First-principles data

Crystal; Space group; Case; Method; Remark; Formation enthalpy [eV]
LaZnAsN; P6_3mc; neutral N vacancy, 32-atom host supercell, chemical potentials taken from the elemental phases; PET-MAD-S 1.6 (machine-learned potential); -; -0.31
Sc5Sb4Bi; Immm; neutral Sc self-interstitial, 30-atom host supercell, chemical potentials taken from the elemental phases; MACE-MPA-0 (machine-learned potential); -; 2.34
TaCu2Zn3; P4/mmm; neutral Zn-on-Ta antisite, 24-atom host supercell, chemical potentials taken from the elemental phases; PBEsol; -; 0.54
YScSb2; P-3m1; neutral Sb interstitial, 36-atom cell, from the pure elements; mBEEF; doubtful: it includes the strain energy of another functional's geometry; 2.20
InAl5N5P; Cm; neutral interstitial H atom, 36-atom host supercell, chemical potentials taken from the elemental phases; r2SCAN; -; 2.20
Sr2Fe3O3S2; Pbam; neutral O vacancy (6-fold site), 40-atom host supercell, chemical potentials taken from the elemental phases; HSE06; doubtful: it includes the strain energy of another functional's geometry; 4.08
Si4C3Ge; Pmn21; neutral Si vacancy (next to 3 C), 32-atom cell, from the pure elements; r2SCAN+SOC; doubtful: it includes the strain energy of another functional's geometry; 1.02
SrNi2Al9; P6/mmm; neutral Al vacancy (10-fold site), 24-atom host supercell, chemical potentials taken from the elemental phases; PET-OMat-S (machine-learned potential); -; 1.08
MgY2HfO6; P2_1/c; neutral Y vacancy, 40-atom host supercell, chemical potentials taken from the elemental phases; SevenNet-l3i5 (machine-learned potential); -; 12.21
WIr2Co; Amm2; neutral W vacancy (site 2 of 2), 32-atom host supercell, chemical potentials taken from the elemental phases; PBEsol; -; 3.10
MgCo; Fd-3m; neutral Co-on-Mg antisite, 24-atom host supercell, Co-rich regime; LDA; doubtful: it includes the strain energy of another functional's geometry; 1.37
Zn2GeO4; R-3; neutral O vacancy (site 2 of 4), 42-atom cell, from the pure elements; HSE06; -; 4.03